Simulation summary

## Ni3Al [Pm-3m], N trapped at a vacancy of Ni, N next to 5 Ni
r2SCAN+rVV10 on rescaled r2SCAN geometries results
remark: not checked against measurements; run without spin, though r2SCAN would give the crystal moments
binding energy Eb between the vacancy and the N interstitial (zero-point vibrations omitted, positive if binding is favourable): 0.46 eV
vacancy trap binding energy for the nitrogen interstitial (attraction positive, r2SCAN ZPVE included): 0.46 eV

## MoP [P-6m2], N trapped at a vacancy of P, N next to 6 Mo
RPBE on rescaled r2SCAN geometries results
remark: not checked against measurements
binding energy Eb between the vacancy and the N interstitial (zero-point vibrations omitted, positive if binding is favourable): 3.23 eV
vacancy trap binding energy for the nitrogen interstitial (attraction positive, r2SCAN ZPVE included): 3.30 eV